DFT results

the reaction MoH2Cp2* → MoH2(cyclo[CCHCHCHCH])(Cp)* + H* on Mo(110) precovered with 11.4 NH per nm², 1.75 nm² cell by optB88-vdW//rev-vdW-DF2 (remark: the same calculation in rev-vdW-DF2 missed its lab check on clean surfaces' barriers; the layer rearranges into a higher form than its reference, and a lower one may exist; the barrier may be too low, as DFT didn't follow the whole path) -> E_TS − E(gas-phase reactant) 0.73 eV
the reaction cyclo[CH(SiH3)CHCHCHCH]* → (Cp)* + SiH3* on Sc/Si-terminated ScSi(010) (axes c < a < b) by rev-vdW-DF2 (remark: this method missed its lab check) -> E_TS − E(gas-phase reactant) -1.78 eV
the reaction Rh(cod)(Cp)* → Rh(cyclo[CCHCHCHCH])(cod)* + H* on Rh(111) precovered with 5.1 O per nm², 1.57 nm² cell, cod: 1,5-cyclooctadiene by optB88-vdW//rev-vdW-DF2 (remark: the same calculation in rev-vdW-DF2 missed its lab check on clean surfaces' barriers; the barrier may be too high, as the path starts above the reactants' lowest state; any barrier to entering the layer is left out) -> E_TS − E(gas-phase reactant) -0.95 eV
reaction Ru(EtCp)(dmpd)* → Ru(dmpd)* + (EtCp)* on Ru(0001) precovered with 7.5 O per nm², 1.59 nm² cell, dmpd: 2,4-dimethylpentadienyl by r²SCAN+rVV10//rev-vdW-DF2 (remark: the same calculation in rev-vdW-DF2 missed its lab check on clean surfaces' barriers; any barrier to entering the layer is left out; DFT didn't follow the whole path) -> E_TS − E(gas-phase reactant) -0.21 eV
elementary step AlH(CH3)2* → Al(CH3)2* + H* at the Al/Rh-terminated (110) surface of RhAl by RPBE//rev-vdW-DF2 (remark: the top lies below the separated reactants or products) -> E_TS − E(gas-phase reactant) -1.65 eV
reaction Al(CH3)2Cl* → Al(CH3)2* + Cl* on Al-terminated γ-TiAl(110) precovered with 8.8 Cl per nm², periodic surface cell of 1.37 square nanometres by rev-vdW-DF2 (remark: this method missed its lab check on clean surfaces' barriers; the barrier may be far too high, as the path may not begin at the reactant's lowest pose; the surface itself rearranges; counts from the reactant's rearranged layer; the search may have missed a lower arrangement of the layer; may include a further rebuilding of the surface; the layer is metastable; getting through the layer probably has a higher barrier) -> E_TS − E(gas-phase reactant) 0.76 eV
the reaction SiH2F2* → SiHF2* + H* on Si-terminated C49-TiSi2(021) (axes a < c < b) by RPBE//rev-vdW-DF2 -> E_TS − E(gas-phase reactant) 0.49 eV
Cl loss from adsorbed SiCl2 to give SiCl* and Cl* on the Co/Si termination of CoSi(100) after preadsorption of 10.2 O atoms nm⁻², periodic surface cell of 1.17 square nanometres by rev-vdW-DF2 (remark: this method missed its lab check on clean surfaces' barriers; the layer has a lower arrangement that the search missed; the saddle has no imaginary mode on a rigid slab; the surface itself rearranges; the layer rearranges into a lower form than its reference; may include a further rebuilding of the surface) -> E_TS − E(gas-phase reactant) -2.31 eV, difference in gas-referenced transition-state energy between the covered and clean surfaces (covered − clean) -0.12 eV
the reaction cyclo[CH2CH2CH2CH2CH2]* → cyclo[CH2CH2CH2CH2CH]* + H* on Si-terminated PtSi(011) (axes b < a < c) by RPBE//rev-vdW-DF2 -> E_TS − E(gas-phase reactant) 1.57 eV
conversion of the ring species cyclo[CH2CH2CH2CH2CH2]* to cyclo[CH2CH2CH2CH2CH]* with release of H* onto Al/Co-terminated CoAl(110) by RPBE//rev-vdW-DF2 -> E_TS − E(gas-phase reactant) 1.16 eV
the reaction SiCl3CH2CHCH2* → SiCl2CH2CHCH2* + Cl* on Si-terminated MnP-type RhSi(011) (axes b < a < c) by RPBE//rev-vdW-DF2 -> E_TS − E(gas-phase reactant) 1.23 eV
I atom transfer from adsorbed SiI3OH to the Si-terminated (112) surface of tetragonal WSi2, leaving SiI2OH* by RPBE//rev-vdW-DF2 -> E_TS − E(gas-phase reactant) 0.30 eV
the reaction SiH3Cl* → SiH3* + Cl* on Si-terminated tetragonal MoSi2(112) precovered with 12.1 O per nm², 1.24 nm² cell by RPBE//rev-vdW-DF2 (remark: the layer has a lower arrangement that the search missed; the surface itself rearranges; may include a further rebuilding of the surface) -> E_TS − E(gas-phase reactant) 1.53 eV
surface reaction WO2Cl2_ads → WOCl2_ads + O_ads on single-crystal W(110) by optB88-vdW//rev-vdW-DF2 (remark: the same calculation in rev-vdW-DF2 missed its lab check; the saddle has no imaginary mode on a rigid slab; it probably has a faster way to split; further bonds break past the saddle) -> E_TS − E(gas-phase reactant) -3.78 eV
dissociation of Al(acac)Cl2* into Al(acac)Cl* and Cl* on Al/Ir-terminated IrAl(110), acac: acetylacetonate by RPBE//rev-vdW-DF2 -> E_TS − E(gas-phase reactant) 0.90 eV
the reaction CO2* → CO* + O* on Al-terminated RuAl(100) precovered with 16.7 O per nm², 1.07 nm² cell by r²SCAN+rVV10//rev-vdW-DF2 (remark: the same calculation in rev-vdW-DF2 missed its lab check on clean surfaces' barriers; the layer has a lower arrangement that the search missed; the surface itself rearranges; the layer rearranges into a lower form than its reference; a reactant or product has no intact minimum) -> E_TS − E(gas-phase reactant) -1.88 eV, difference in gas-referenced transition-state energy between the covered and clean surfaces (covered − clean) -1.28 eV